{"compound": "wurtzite Al0.67Sc0.33N(0001) capacitor with short-circuited Mo(110) electrodes", "system": "8 cation planes thick, ordered alloy with zigzag chains of the rarer cation, bcc Mo strained to fit the film, abrupt single-domain model, with Hf in place of all the outermost cations at its top interface, polarized away from the top interface, planes counted from the interface that the polarization points away from", "method": "r2SCAN+rVV10", "remark": "not checked against measurements", "out-of-plane polar displacement of cations relative to anions in cation layer 1 [Å]": 0.54, "out-of-plane polar displacement of cations relative to anions in cation layer 2 [Å]": 0.52, "out-of-plane polar displacement of cations relative to anions in cation layer 3 [Å]": 0.51, "out-of-plane polar displacement of cations relative to anions in cation layer 4 [Å]": 0.52, "out-of-plane polar displacement of cations relative to anions in cation layer 5 [Å]": 0.52, "out-of-plane polar displacement of cations relative to anions in cation layer 6 [Å]": 0.52}
{"compound": "short-circuited TiN(111)/Al0.67Sc0.33N(0001)/TiN(111) capacitor with a wurtzite film and Ti-terminated electrodes", "system": "8 cation planes thick, ordered alloy with zigzag chains of the rarer cation, rock-salt TiN strained to fit the film, abrupt single-domain model, polarized from bottom to top, with one added N atom in the layer of cation plane 3 from the bottom, one per 55 Å², neutral cell, planes counted from the interface that the polarization points away from", "method": "r2SCAN+rVV10", "remark": "not checked against measurements; the electrode is strained by up to 5.6%", "out-of-plane polar displacement of cations relative to anions in cation layer 1 [Å]": 0.70, "out-of-plane polar displacement of cations relative to anions in cation layer 2 [Å]": 0.61, "out-of-plane polar displacement of cations relative to anions in cation layer 3 [Å]": 0.54, "out-of-plane polar displacement of cations relative to anions in cation layer 4 [Å]": 0.50, "out-of-plane polar displacement of cations relative to anions in cation layer 5 [Å]": 0.51, "out-of-plane polar displacement of cations relative to anions in cation layer 6 [Å]": 0.52}
{"compound": "a shorted capacitor of tetragonal (P4mm) PbZr0.5Ti0.5O3 (001) between Ir-ended IrAl(001) electrodes", "system": "17 cation planes thick, ending in (Zr,Ti)O2, ordered alloy, CsCl-type IrAl strained to fit the film, abrupt single-domain model, planes counted from the interface that the polarization points away from", "method": "r2SCAN+rVV10", "remark": "not checked against measurements; the electrode is strained by up to 5.7%", "out-of-plane polar displacement of cations relative to anions in cation layer 1 [Å]": 0.27, "out-of-plane polar displacement of cations relative to anions in cation layer 2 [Å]": 0.38, "out-of-plane polar displacement of cations relative to anions in cation layer 3 [Å]": 0.31, "out-of-plane polar displacement of cations relative to anions in cation layer 4 [Å]": 0.41, "out-of-plane polar displacement of cations relative to anions in cation layer 5 [Å]": 0.31, "out-of-plane polar displacement of cations relative to anions in cation layer 6 [Å]": 0.41}